When the recoil ejection of SiCl from the surface of Si(100)-(2×1):H surface (one H per dimer atom) after substitution of Cl for H at 3.4 sites/nm² (T = 0 K, supercell area 1.18 nm², one trajectory following a 10.13 eV outward normal recoil of the whole SiCl species, with its Si atom 1.96 Å deeper than the topmost atom and 3 Si–Si bonds to the surface) is calculated with r2SCAN molecular dynamics, the force pulling the SiCl back (at 111.6 fs) is 0.65 eV/Å and the force pulling the SiCl back (at 140.2 fs) is 0.29 eV/Å.
We ran DFT-r2SCAN on a Ga atom (bonded to 4 O; 3.80 Å from the defect) (the higher in coupling of 2 such) at an O vacancy holding one H (charge -1; as H on metal; the missing O was bonded to 4 Zn; nearest metals Zn at 1.6 Å, Zn at 1.8 Å, Zn at 1.9 Å, Zn at 2.1 Å and Zn at 2.9 Å) in Ga-Zn-O in the amorphous phase (Ga:Zn at. ratio 1:2) (remark: such values missed their lab check; a learned potential made the glass; it may ionize in a larger cell; metals trap two of the electrons, and in HSE06 such forms are almost never as stable as charge +1) and found that its quadrupole coupling C_Q of ⁷¹Ga is 13.5 MHz and its field-gradient asymmetry η is 0.23.
We ran BEEF-vdW + harmonic transition-state theory on rescaled rev-vdW-DF2 geometries and vibrations on outward diffusion of N at the ferromagnetic Co(0001) surface (2.1 N atoms/nm², from the most stable subsurface site within 2.15 Å of the surface to the most stable surface site) and found that its log10 of the rate constant in s⁻¹ (200 °C) is 8.5, its log10 of the rate constant in s⁻¹ (300 °C) is 9.3 and its log10 of the rate constant in s⁻¹ (400 °C) is 9.8.
When a mercury atom occupying a zirconium lattice site (Hg_Zr) in monoclinic ZrO2 in P2_1/c, no. 14 (net spin moment: 1 μB for charge -3, 0 μB for charge -4) is calculated with HISS (remark: one charge is never the lowest (negative U); it has rearranged away from the named sites), the mass-weighted displacement ΔQ between the charge states (-3/-4) is 7.12 amu^½ Å and the largest displacement of an atom between the charge states (-3/-4) is 0.44 Å.
When La3Ge3Cl2 in C2/m, no. 12 (structure optimized with r2SCAN, axes chosen so that a > c > b) is calculated with PBEsol + Boltzmann transport with a constant relaxation time (remark: the same calculation in r2SCAN missed its lab check on Hall coefficients for a constant mean free path; without dispersion, so weakly bound layers or chains may lie too far apart; the mean Hall coefficient's sign depends on the scattering that is assumed; so anisotropic that a polycrystal's value can lie far from the mean), the ordinary weak-field Hall coefficient at 295 K (negative if electron-like) (averaged over directions) is -2.92 ×10⁻¹⁰ m³/C.
When a vacuum-separated Hf0.5Zr0.5O2 (112) slab containing 8 cation planes and constructed from the tetragonal structure (space group P42/nmc) (Miller indices referred to a 3.6 × 3.6 × 5.2 Å cell, alternating Hf and Zr planes, 3 O each replaced by 2 F per surface per 37 Å² cell) is calculated with r2SCAN+rVV10 (remark: not checked against measurements), the energy of the crystal that it was cut from relative to the bulk monoclinic (P21/c) phase is 94.9 meV per cation.
When a pair of neutral Cr and Zr atoms in vacuum (lowest electronic state found, relative to the separated-atom limit) is calculated with scalar-relativistic ωB97M-V (remark: not checked against measurements), the interaction energy (1.2 Å apart) is 35.11 eV, the interaction energy (1.3 Å apart) is 20.05 eV, the interaction energy (1.4 Å apart) is 11.05 eV, the interaction energy (1.5 Å apart) is 5.812 eV, the interaction energy (1.6 Å apart) is 2.781 eV and the interaction energy (1.8 Å apart) is 0.162 eV.
We ran ωB97M-V//PBE0-D3(BJ) on the gas-phase reaction Co(acac)3 + H2 → CoH(acac)2 + Hacac (acac: acetylacetonato) (remark: not checked against measurements; oxidative addition wasn't searched) and found that its activation enthalpy at 298 K (one step, from separated reactants) is 176.6 kJ/mol, its Gibbs energy of activation at 298 K and 1 bar (one step, from separated reactants) is 201 kJ/mol, its Gibbs energy of activation at 500 K and 1 bar (one step, from separated reactants) is 218 kJ/mol and its Gibbs energy of activation at 700 K and 1 bar (one step, from separated reactants) is 235 kJ/mol.